DFT results

Formula, Symmetry, Functional, Result
double perovskite strontium magnesium molybdenum oxide, "I4/m, no. 87", DFT-r2SCAN, average Bader volume of Sr 15.8 Å^3; average Bader volume of Mg 4.4 Å^3; average Bader volume of Mo 8.2 Å^3; average Bader volume of O 13.1 Å^3
Cu3Zn2Ga8, P2/m, DFT-r2SCAN, average Bader volume of Cu 13.3 Å^3; average Bader volume of Zn 15.7 Å^3; average Bader volume of Ga 17.1 Å^3
CmZnAl3, I4mm, DFT-r2SCAN, average Bader volume of Cm 22.1 Å^3; average Bader volume of Zn 24.6 Å^3; average Bader volume of Al 16.3 Å^3
orthorhombic Al3YLa, "Cmcm, no. 63", DFT-r2SCAN, average Bader volume of La 24.8 Å^3; average Bader volume of Y 19.4 Å^3; average Bader volume of Al 28.1 Å^3
orthorhombic In4RuSr, "Pmma, no. 51", DFT-r2SCAN, average Bader volume of Sr 20.5 Å^3; average Bader volume of Ru 22.4 Å^3; average Bader volume of In 25.8 Å^3
orthorhombic AuNi2Y6, "Immm, no. 71", DFT-r2SCAN, average Bader volume of Y 21.1 Å^3; average Bader volume of Ni 26.4 Å^3; average Bader volume of Au 41.2 Å^3
tetragonal Ag4As, "I4/m, no. 87", DFT-r2SCAN, average Bader volume of Ag 17.1 Å^3; average Bader volume of As 19.8 Å^3
UCu5Sn, P63/mmc, DFT-r2SCAN, average Bader volume of U 20.8 Å^3; average Bader volume of Cu 13.3 Å^3; average Bader volume of Sn 21.1 Å^3
orthorhombic Cu2Ho2O5, "Pna2_1, no. 33", r2SCAN+U, average Bader volume of Ho 13.1 Å^3; average Bader volume of Cu 11.2 Å^3; average Bader volume of O 13.5 Å^3
tetragonal AlW2Si, "P4mm, no. 99", DFT-r2SCAN, average Bader volume of W 18.4 Å^3; average Bader volume of Al 5.8 Å^3; average Bader volume of Si 15.6 Å^3
tetragonal Sn2La4N, "I4/mmm, no. 139", DFT-r2SCAN, average Bader volume of La 25.1 Å^3; average Bader volume of Sn 48.2 Å^3; average Bader volume of N 15.6 Å^3
tetragonal AgCo2Ti3, "P4/mmm, no. 123", DFT-r2SCAN, average Bader volume of Ti 10.8 Å^3; average Bader volume of Co 16.9 Å^3; average Bader volume of Ag 21.6 Å^3
orthorhombic PdY3Ge2, "Pnma, no. 62", DFT-r2SCAN, average Bader volume of Y 17.5 Å^3; average Bader volume of Pd 24.2 Å^3; average Bader volume of Ge 31.7 Å^3
stannite SnCdAg2S4, -, r2SCAN+rVV10, average Bader volume of Ag 22.3 Å^3; average Bader volume of Cd 20.4 Å^3; average Bader volume of Sn 18.7 Å^3; average Bader volume of S 27.4 Å^3
monoclinic Nb8TaTi2, "C2/m, no. 12", DFT-r2SCAN, average Bader volume of Ti 12.3 Å^3; average Bader volume of Ta 19.8 Å^3; average Bader volume of Nb 19.0 Å^3
orthorhombic Zn2SrAs2, "Pnma, no. 62", DFT-r2SCAN, average Bader volume of Sr 19.8 Å^3; average Bader volume of Zn 15.3 Å^3; average Bader volume of As 29.7 Å^3